First-principles data

With PBEsol, we obtain for the (010) surface of Ti4MoBi [C2/m] (3.4 Å film) a DOS near EF (about ±0.2 eV) of 1.646 states/eV per atom.

With HSE06, we obtain for the (001) surface of CrB-type SrGe [Cmcm, #63] (d_slab = 14.5 Å) a DOS near EF (about ±0.2 eV) of 0.175 states/eV per atom.

With PBEsol, we obtain for the (001) surface of CaPtGe [P21/c] (13.9 Å film) a DOS near EF (about ±0.2 eV) of 0.537 states/eV per atom.

With HSE06, we obtain for a thin film exposing the (001) face of Ca2In2Bi3 (thickness ≈ 10 Å, indexed as {0001} in the underlying hexagonal cell, Ga substituted for the outermost In) a DOS near EF (about ±0.2 eV) of 0.404 states/eV per atom.

With PBEsol, we obtain for the (010) surface of Hf2Se3 [P21/m] (5.5 Å film) a DOS near EF (about ±0.2 eV) of 0.536 states/eV per atom.

Calculations on the (100) surface of ScCoBN [P4/nmm, #129] (d_slab = 4.9 Å) with PBEsol yield a DOS near EF (about ±0.2 eV) of 0.727 states/eV per atom.

Calculations on the (11-20) surface of Zr2Nb2C3 [R-3m, #166] (d_slab = 4.8 Å) with r2SCAN yield a DOS near EF (about ±0.2 eV) of 0.780 states/eV per atom.

Calculations on the (010) surface of Sr2CaIr [Pnma] (4.8 Å film) with r²SCAN+SOC (remark: doubtful) yield a DOS near EF (about ±0.2 eV) of 0.539 states/eV per atom.

Calculations on the (101) surface of Ba3Cu2O6 [I4/mmm, #139] (d_slab = 11.5 Å) with PBEsol yield a DOS near EF (about ±0.2 eV) of 0.774 states/eV per atom.

Calculations on the (001) surface of NbNi4 [Imma, #74] (d_slab = 18.3 Å) with HSE06 yield a DOS near EF (about ±0.2 eV) of 0.337 states/eV per atom.

Calculations on the (110) surface of RhBi4 [P4/nbm] (6.6 Å film) with HSE12s yield a DOS near EF (about ±0.2 eV) of 0.320 states/eV per atom.

Calculations on AuSn5P4 [I4/mmm] with PBEsol yield a DOS near EF (about ±0.2 eV) of 0.392 states/eV per atom.

Calculations on the (100) surface of Cd4FeOSe4 [I-4, #82] (d_slab = 9.1 Å) with PBEsol yield a DOS near EF (about ±0.2 eV) of 0.337 states/eV per atom, a spin polarization near EF of -94.70 % and a maximum local spin moment of 3.182 μ_B.

With PBEsol, we obtain for the (100) surface of Mn2Ga5 [P4/mbm, #127] (d_slab = 13.0 Å) a DOS near EF (about ±0.2 eV) of 0.444 states/eV per atom, a spin polarization near EF of -14.29 % and a maximum local spin moment of 2.682 μ_B.

Calculations on the (11-20) surface of Hf2Ni4ZnAl [P-3m1, #164] (d_slab = 10.1 Å) with r²SCAN+rVV10 yield a DOS near EF (about ±0.2 eV) of 0.633 states/eV per atom.

Calculations on a (11-20) film of NaTiS2 (about 10 Å thick) with TM yield a DOS near EF (about ±0.2 eV) of 0.430 states/eV per atom.

With r²SCAN+SOC, we obtain for the (100) surface of Zr2AgAl2 [P4/mbm, #127] (d_slab = 13.2 Å) a DOS near EF (about ±0.2 eV) of 0.539 states/eV per atom.

Calculations on the (110) surface of Sc3RhGa2 [P4/mmm, #123] (d_slab = 9.3 Å) with PBEsol yield a DOS near EF (about ±0.2 eV) of 0.744 states/eV per atom.

With MS-B86bl, we obtain for Pt2Pd [I4/mmm] a DOS near EF (about ±0.2 eV) of 1.826 states/eV per atom and an average vF of 3.501 10⁵ m/s.

Calculations on the (101) surface of La4Sc [I4/mmm, #139] (d_slab = 3.6 Å) with LDA yield a DOS near EF (about ±0.2 eV) of 3.352 states/eV per atom.

With vdW-DF-cx, we obtain for a thin film exposing the (110) face of LaAlGe (approximately 8 Å thick, with In on the outermost Al sites) a DOS near EF (about ±0.2 eV) of 0.501 states/eV per atom.

With LDA, we obtain for the (110) surface of Ir2CoGe4 [C2/m] (9.8 Å film) a DOS near EF (about ±0.2 eV) of 0.610 states/eV per atom.

Calculations on the (10-10) surface of Ti2TaC2N [P-3m1] (5.3 Å film) with WC yield a DOS near EF (about ±0.2 eV) of 0.516 states/eV per atom.

Calculations on LaYPS [R3m] with r2SCAN yield a DOS near EF (about ±0.2 eV) of 0.335 states/eV per atom and an average vF of 7.069 10⁵ m/s.

Calculations on the (100) surface of CsAgBiCl6 [C2] (3.6 Å film) with PBEsol (remark: doubtful: the average over energy may be far from the value at the Fermi level itself, and can even change the other way) yield a DOS near EF (about ±0.2 eV) of 0.626 states/eV per atom.

Calculations on the (100) surface of ZrTiSi [P4/nmm, #129] (d_slab = 5.6 Å) with BEEF-vdW yield a DOS near EF (about ±0.2 eV) of 1.477 states/eV per atom.

With HSE06, we obtain for the (110) surface of Ru2CoCuAl4 [P4mm, #99] (d_slab = 4.2 Å) a DOS near EF (about ±0.2 eV) of 0.346 states/eV per atom, a spin polarization near EF of -2.99 % and a maximum local spin moment of 1.736 μ_B.

With vdW-DF2, we obtain for the (10-10) surface of Ru3PtGa4 [R-3m, #166] (d_slab = 4.9 Å) a DOS near EF (about ±0.2 eV) of 0.989 states/eV per atom.

Calculations on the (100) surface of TiNi3Al4 [I4/mmm, #139] (d_slab = 5.8 Å) with HSEsol yield a DOS near EF (about ±0.2 eV) of 0.367 states/eV per atom, a spin polarization near EF of 4.81 % and a maximum local spin moment of 1.495 μ_B.

With PBEsol, we obtain for ScNbGe [I4/mmm, #139] a DOS near EF (about ±0.2 eV) of 1.037 states/eV per atom, an elastic constant C11 of 147.6 GPa, an elastic constant C12 of 147.6 GPa, an elastic constant C13 of 64.88 GPa, an elastic constant C33 of 241.8 GPa and an elastic constant C44 of 66.03 GPa.

Calculations on V4Cr5 [I4/mmm, #139] with mBEEF yield a DOS near EF (about ±0.2 eV) of 0.721 states/eV per atom.

Calculations on the (100) surface of Hf4AlP [I422, #97] (d_slab = 16.3 Å) with HISS yield a DOS near EF (about ±0.2 eV) of 0.312 states/eV per atom.